Computed values

With r²SCAN+D3(BJ), we obtain for a nanosheet of NbW3S7Se (Cm) (1 layer) a formation energy of -0.92 eV/atom.
With r²SCAN, we obtain for MgHg4Se5 (F222) a calculated gap between filled and empty levels of 0.000 eV.
Calculations on a Nb2V2CN3(11-20) slab (P3m1) (4.3 Å film) with GGA-PBEsol yield a density of states within about 0.2 eV of the Fermi level of 0.834 states/eV per atom.
Calculations on Ca2RhF8 (C2/m) with GGA-PBEsol yield a volume of 13.3 Å³/atom.
Calculations on Ir6Cu6Al11Ga (P1) (close pair) with GGA-PBEsol (remark: doubtful: the cells may differ in a second way, such as a distortion that only some of them made, so their differences needn't come from the stated change) yield an interaction energy of the pair (negative for attraction) of -0.180 eV.
With sX-LDA, we obtain for the (11-20) surface of PbCd2STe2 (P3m1) (4.7 Å film) an ionization potential of 5.75 eV.
Calculations on the (100) surface of IrO2 (P42/mnm) (11.2 Å film) with GGA-PBEsol (remark: doubtful: the cells may differ in a second way, such as a distortion that only some of them made, so their differences needn't come from the stated change) yield a work function of 6.09 eV.
With r²SCAN, we obtain for a HgAsP(11-20) slab (R3m) (3.5 Å film) a work function of 4.41 eV.
With BEEF-vdW, we obtain for Ag substituting for Mo (site 2 of 2) in MoN (P63/mmc) (1 in 16) a substitution energy of 4.10 eV.
With r²SCAN, we obtain for Ag substituting for Zn (site 1 of 3) in HgZn5Te6 (R3) (1 in 10) a lattice constant a of 7.556 Å, a lattice constant c of 21.70 Å, a mean distance from the doped site to its 4 nearest neighbours of 2.756 Å and a change in volume per atom of 0.560 %.
With LAK, we obtain for the neutral Ge self-interstitial (Ge(i)) in Zr5TaGe4 (P4/m) (30-atom cell, from the pure elements) (remark: doubtful: it includes the strain energy of another functional's geometry) a formation energy of 1.07 eV.
Calculations on Ru3Sn2S2 (R-3m) with HISS yield a density of states within about 0.4 eV of the Fermi level of 0.599 states/eV per atom.
Calculations on Ni5Cu (P4/mmm) with rMS-RPBEl yield a magnetic moment of 0.54 μB/atom.
Calculations on a neutral Ti-on-Sn antisite in TiSnS4 (P-3m1) (36-atom cell) with RS-DDH yield a calculated widest gap near the Fermi level of 0.653 eV and a calculated gap between filled and empty levels of 0.653 eV.
Calculations on a Ba-on-Sr substitution (Ba(Sr)) in cubic perovskite SrSiO3 (1 in 8) with r²SCAN yield a substitution energy of 1.52 eV.
Calculations on TiTaC2 (P-3m1) with SevenNet-l3i5 (machine-learned potential) yield a formation energy of -0.79 eV/atom.
With rev-vdW-DF2, we obtain for Sn3S4Se2 (C2/m) a formation energy of -0.45 eV/atom.
Calculations on WAl5 (P6_322) with HSE12s yield a density of states within about 0.4 eV of the Fermi level of 0.160 states/eV per atom.
With DFT-LDA, we obtain for InSbO3 (R3m) (remark: doubtful: it includes the strain energy of another functional's geometry) a formation energy of -1.70 eV/atom.
Calculations on neutral Ir on the Cu site (Ir(Cu)) in Sc2IrCu (P4/mmm) (32-atom cell) with r²SCAN yield a mean outward shift of the defect site's first shell of neighbours of -0.011 Å and a largest shift of a host atom of 0.012 Å.
With TM, we obtain for a PtPd5(11-20) slab (P-6m2) (8.2 Å film) a density of states within about 0.2 eV of the Fermi level of 2.313 states/eV per atom.
With HSE, we obtain for N substituting for O in Ag2NiO2 (R-3m) (25% N) a net spin moment of the cell of 0.950 μB and a largest spin moment on one atom of 1.080 μB.
Calculations on Cd3HgSe3Te (P3m1) with r²SCAN yield a lattice constant a of 4.421 Å and a lattice constant c of 14.41 Å.
Calculations on P substituting for O in CaCoC2O6 (R-3) (1 in 24) with GGA-PBEsol yield a net spin moment of the cell of 11 μB and a largest spin moment on one atom of 2.568 μB.
Calculations on N substituting for C in Si4CGe3 (I-42m) (1 in 8) with MS0 yield a calculated widest gap near the Fermi level of 0.652 eV and a calculated gap between filled and empty levels of 0.000 eV.
With r²SCAN, we obtain for a neutral vacant La site (Va(La)) (12-fold site) in La3Al4Si6 (P-3m1) (52-atom cell) a density of states within about 0.4 eV of the Fermi level of 0.304 states/eV per atom.
With GGA-PBEsol, we obtain for the (11-20) surface of La4N2O (R-3m) (7.2 Å film) a work function of 2.62 eV.
Calculations on a neutral vacant Zn site (Va(Zn)) (site 3 of 3) in La2CuZn4Al3 (P-4m2) (30-atom cell) with BLYP yield a density of states within about 0.4 eV of the Fermi level of 0.542 states/eV per atom.
Calculations on the (11-20) surface of TiCuAl2 (R-3m) (4.2 Å film) with r²SCAN yield a density of states within about 0.2 eV of the Fermi level of 0.804 states/eV per atom.
Calculations on Co substituting for Si in chalcopyrite ZnSiAs2 (I-42d) (1 in 10) with B3PW91 yield a calculated gap between filled and empty levels of 0.000 eV, a net spin moment of the cell of 1 μB and a largest spin moment on one atom of 1.827 μB.
Calculations on the (101) surface of Ba3Ni2O6 (I4/mmm) (11.4 Å film) with GGA-PBEsol yield a magnetic moment of 0.19 μB/atom.
Calculations on La6BiO12 (R-3) with GGA-PBEsol yield a lattice constant a of 10.38 Å and a lattice constant c of 9.886 Å.